{"compound": "α-quartz SiO2(0001) surface with a geminal silanol density of 9.7 nm⁻²", "system": "ordered monolayer of the aminosilane C16H21NSi (O-H* + R-SiMe2(NMe2) → O-SiMe2R* + HNMe2, R = biphenyl-4-yl), 2.44 molecules per square nanometre, with 2 in the computational cell", "method": "BEEF-vdW on rev-vdW-DF2 geometries", "remark": "this kind of calculation missed its lab check; such changes were mostly too negative; includes a rearrangement of the surface", "work function shift ΔΦ on coating (vacuum-level step, excluding band bending) [eV]": -0.46}
{"compound": "hydroxylated α-Al2O3(0001) slab with 15.3 bridging OH per nm² of surface", "system": "ordered monolayer of the silanetriol C12H25F3O3Si (O-H* + R-Si(OH)3 → O-Si(OH)2R* + H2O, R = 12,12,12-trifluorododecyl), 3.41 molecules per square nanometre, with 2 in the computational cell", "method": "optB88-vdW on rev-vdW-DF2 geometries", "remark": "this kind of calculation missed its lab check; such changes were mostly too negative; the silanes aren't cross-linked", "work function shift ΔΦ on coating (vacuum-level step, excluding band bending) [eV]": 2.70}